Calculated properties

According to HSE06//r2SCAN+rVV10, the removal of one surface atom as AlF3(g) on F-modified AlN(0001) surface (3 F per 4 top Al) after exchanging 4.0 N per nm² for 3 F each (1.00 nm² cell) (remark: not checked against measurements; a rebuilt layer, which a real surface needn't reach; an upper bound; the polar slab has an unscreened field) has an E_removal (easiest site found, any ligands from the surface) of 2.67 eV.